ordered BaPbTa0.5Nb1.5O6 (I4mm) by DFT (r2SCAN) -> DOS within ~0.4 eV of EF 0.300 states/eV per atom, BaPbTa2O6–BaPbNb2O6 mixing energy (P4/mmm endmembers as reference) -5.720 meV per atom
Ag2SiSTe2 (Cmc21) by DFT (r2SCAN) -> volume 27 Å³ per atom
Ta3O7F (Cmmm) by DFT (r2SCAN) -> calculated electronic band gap 2.8 eV
SrBiO3, (11-20) surface slab, about 12 Å thick (on the ordered crystal's own axes), with Se for the outermost O by DFT (PBEsol) -> average nearest-neighbor distance 2.238 angstrom, height difference Δz between the highest and lowest atoms 12.73 angstrom, first-neighbor distance from a substitutional site to the film's host atoms 2.551 angstrom